First-principles data

* InGaZnO₄ (amorphous, low density, 4.75 g/cm³), H atom (of a hydroxyl; nearest O at 1.002 and 1.59 Å; its O has Ga at 1.88 Å (which has 4 O), In at 2.14 Å (5 O)) at interstitial H (charge -1; as a hydroxyl; nearest metals Ga at 2.4 Å, Zn at 2.7 Å, In at 2.7 Å, In at 2.9 Å and Ga at 2.9 Å): LAK on r2SCAN geometries (remark: such values missed their lab check, which had only other elements; a learned potential made the glass; it may ionize in a larger cell; metals trap two of the electrons, and in HSE06 such forms are almost never as stable as charge +1) quadrupole coupling C_Q of ²H 0.182 MHz, field-gradient asymmetry η 0.14